Computed values

| formula | space group | theory | relative energy E_rel (reference: P3121 structure) [meV/atom] |
|---|---|---|---|
| stishovite (SiO2) | P42/mnm | LDA | 4.88 |